Computed values

| crystal | symmetry | case | functional | remark | result |
|---|---|---|---|---|---|
| La5GaSe4(100) surface | No. 87 | 19.2 Å thin film | r2SCAN | - | E_vac − E_F 2.48 eV |
| TaV2MoO6 | P1 | F substituting for O (site 2 of 2), 1 in 18 | r2SCAN | doubtful | M_tot per cell 8 Bohr magnetons; largest single-site spin moment (m_max) 2.110 Bohr magnetons |
| Ba6PdAg5 | No. 12 | neutral V_Ag center (next to 4 Ag, 8 Ba and 2 Pd), 36-site supercell | WC | - | DOS near E_F (about ±0.4 eV) 0.778 states/eV per atom |
| LaPdAgSn2 | P4/nmm | (100) surface, 4.6 Å film | r2SCAN+SOC | - | computed band-gap energy 0.00 eV |
| InGa3PSb3 | Amm2 | - | HSE06 | - | unit-cell edge length a 4.299 Å; b-axis length 8.565 Å; cell parameter along the c axis 12.17 Å; mass per unit volume 5.337 g/cm³; mean distance to the closest neighbouring atom 2.538 Å; average nearest-neighbor distance around P (CN = 4) 2.509 Å |
| TiSnPt2S8 | No. 156 | neutral V_Pt center (site 1 of 2), supercell size: 36 atoms, reference: pure elements | r2SCAN+rVV10 | - | E_f 5.05 eV |
| Sn2HgBi2 | No. 2 | - | PBEsol | - | min. optical phonon freq. at Γ (imag. as negative) 57.22 cm⁻¹ |
| ordered Cr6Al0.5Ga0.5Ge | No. 202 | - | N12 | - | DOS near E_F (about ±0.4 eV) 0.750 states/eV per atom |
| Al6P5Sb(100) surface | No. 5 | 11.8 Å thin film | HSE06 | - | computed band-gap energy 1.52 eV |
| LaRh2Zn5 | No. 71 | - | HSE06 | - | DOS near E_F (about ±0.2 eV) 0.365 states/eV per atom |
| cubic magnesium dioxide | - | Pt_Mg center, x_Pt = 6.25% | PBEsol+SOC | doubtful: the cell's symmetry or starting geometry may have kept it from a lower structure | M_tot per cell 1.947 Bohr magnetons; largest single-site spin moment (m_max) 1.165 Bohr magnetons; maximum absolute local orbital moment 0.359 Bohr magnetons |
| NbSn2S3Se3 | No. 156 | As_Se center (site 1 of 3), 1 in every 12 substituted | r2SCAN+D3(BJ) | - | DOS near E_F (about ±0.4 eV) 0.220 states/eV per atom |
| full-Heusler FeCo2Ga | - | Zn_Co center, x_Zn = 25% | PBEsol | - | unit-cell edge length a 5.713 Å; average distance from the dopant site to its 8 nearest neighbors 2.506 Å; volume change per atom 4.094 % |
| Ge4C | No. 166 | - | r2SCAN | - | atomic volume 18.4 Å³ per atom |
| PbO | P63mc | sheet, 1 layer | LDA | doubtful: it includes the strain energy of another functional's geometry | heat of formation -1.20 eV atom⁻¹ |
| D011 nickel trialuminide | - | Fe_Al center (3-fold site), x_Fe = 8.33% | LDA | - | DOS near E_F (about ±0.4 eV) 0.299 states/eV per atom |